First-principles data

We ran DFT-PBEsol on NaBaTiBiO6 (F-43m) and found that its lowest ω_opt(Γ) (< 0 if imaginary) is -102.0 1/cm. We ran DFT (r2SCAN) on NiCu6Zn (P4/mmm) (-1.5% (001) biaxial strain) and found that its near-Fermi-level density of states (DOS, window half-width ≈ 0.2 eV) is 0.352 states/eV per atom, its elastic strain energy is 2.361 meV atom⁻¹ and its average in-plane stress (tensile positive) is -2.402 GPa.